Calculated properties

We ran DFT-r2SCAN on Cd substituting for Pd (Cd_Pd) in NiPdSr2As4 [Pm, #6] (substitution level 1/4) (remark: doubtful: it includes the strain energy of another functional's geometry) and found that its ΔE_sub is 1.34 eV. We ran DFT-PBEsol on Sb substituting for Sn (site 3 of 3) in SnSi3 [Pm] (1 in 6) and found that its ΔE_sub is 0.25 eV. When Pb substituting for Al (Pb_Al) in Al2Co2Ti [I4/mmm, #139] (substitution level 1/10) is calculated with AM05 (remark: doubtful: it includes the strain energy of another functional's geometry), the ΔE_sub is 2.06 eV. We ran DFT-PBEsol on Fe substituting for Ni (Fe_Ni) in Cu3Au-type SnNi3 (substitution level 1/24) and found that its ΔE_sub is 0.69 eV. We ran r2SCAN+SOC on Sr substituting for Ca in CaCu3S3 [R-3] (1 in 8) (remark: doubtful: it includes the strain energy of another functional's geometry) and found that its ΔE_sub is 0.12 eV. We ran PET-OMAD-S (machine-learned potential) on In substituting for Ga in V2RhGa [I4/mmm] (1 in 8) and found that its ΔE_sub is 1.33 eV. When P substituting for S (P_S) (site 1 of 7) in ordered Hf0.5Zr0.5S1.75Se0.25 [P3m1, #156] (substitution level 1/28) is calculated with r2SCAN+D3(BJ), the ΔE_sub is 2.96 eV. When Br substituting for S (Br_S) (site 5 of 5) in ordered SnS1.25Se0.25Te0.5 [Pm, #6] (substitution level 1/10) is calculated with rVV10, the ΔE_sub is -0.46 eV. When Cu substituting for Si (Cu_Si) (next to 2 Ge and 8 W) in ordered W5Ge0.5Si2.5 [C2, #5] (substitution level 1/10) is calculated with DFT-r2SCAN, the ΔE_sub is 0.01 eV. We ran N12 on a substitutional C dopant (C_Si) in Si-III (substitution level 1/64) (remark: doubtful: the cells may differ in a second way, such as a distortion that only some of them made, so their differences needn't come from the stated change) and found that its ΔE_sub is 0.46 eV. We ran DFT-HSE06 on Hf substituting for Ti (Hf_Ti) (3-fold site) in W4Ti4C5 [R3m, #160] (substitution level 1/8) and found that its ΔE_sub is 0.37 eV. When Se substituting for Bi (Se_Bi) (site 2 of 2) in BiBaO3 [R3, #146] (substitution level 1/8) is calculated with DFT-PBEsol (remark: doubtful: two programs disagree under PBEsol), the ΔE_sub is 1.13 eV. When C substituting for N (C_N) (next to 3 Ti and 3 V) in VTiZrN3 [P3m1, #156] (substitution level 1/12) is calculated with PET-OMAD-S (machine-learned potential), the ΔE_sub is 1.28 eV. We ran MACE-MPA-0 (machine-learned potential) on Ir substituting for Co (Ir_Co) (next to 5 Si and 3 V) in Co2VSi3 [R3m, #160] (substitution level 1/8) and found that its ΔE_sub is 0.03 eV. When Mo substituting for Mg in antifluorite Mg2Ge [Fm-3m] (1 in 32) is calculated with vdW-DF (remark: doubtful: it includes the strain energy of another functional's geometry), the ΔE_sub is 2.90 eV. When Zn substituting for Cu in Ti5CuSb2 [C2/c] (1 in 4) is calculated with OFR2 (remark: doubtful: it includes the strain energy of another functional's geometry), the ΔE_sub is -0.43 eV.